DFT results

When a random substitutional alloy of Pt0.524Au0.476Al2 [Fm-3m] is calculated with r2SCAN, the mean nearest neighbour distances (Au–Al) is 2.61 Å and the mean nearest neighbour distances (Pt–Al) is 2.55 Å. When a random substitutional alloy of CuGa0.875Al0.125Se2 [I-42d] is calculated with r2SCAN, the mean nearest neighbour distances (Al–Se) is 2.41 Å and the mean nearest neighbour distances (Ga–Se) is 2.43 Å. We ran r2SCAN on a random substitutional alloy of Ag1.917Cu1.083PSe4 [Pmn21] and found that its mean nearest neighbour distances (Cu–Se) is 2.43 Å and its mean nearest neighbour distances (Ag–Se) is 2.67 Å. We ran r2SCAN+rVV10 on a random substitutional alloy of ZnS0.111Te0.889 [F-43m] and found that its mean nearest neighbour distances (Zn–Te) is 2.63 Å and its mean nearest neighbour distances (Zn–S) is 2.39 Å. When a random substitutional alloy of AgGa0.65In0.35Te2 [I-42d] is calculated with r2SCAN+rVV10, the mean nearest neighbour distances (In–Te) is 2.79 Å and the mean nearest neighbour distances (Ga–Te) is 2.64 Å. We ran r2SCAN on a random substitutional alloy of Cr2Ga0.75Al0.25C [P63/mmc] and found that its mean nearest neighbour distances (Cr–Ga) is 2.70 Å, its mean nearest neighbour distances (Cr–Al) is 2.70 Å, its mean nearest neighbour distances (Ga–Ga) is 2.96 Å, its mean nearest neighbour distances (Ga–Al) is 2.94 Å and its mean nearest neighbour distances (Al–Al) is 2.94 Å. When a random alloy of LaLu0.25Sc0.75O3 [Pnma] is calculated with r2SCAN, the mean nearest neighbour distances (Lu–O) is 2.19 Å and the mean nearest neighbour distances (Sc–O) is 2.12 Å. When a random substitutional alloy of YMgAl0.762Zn0.238 [P-62m] is calculated with r2SCAN, the mean nearest neighbour distances (Y–Zn) is 3.12 Å, the mean nearest neighbour distances (Y–Al) is 3.15 Å, the mean nearest neighbour distances (Mg–Zn) is 2.83 Å and the mean nearest neighbour distances (Mg–Al) is 2.87 Å.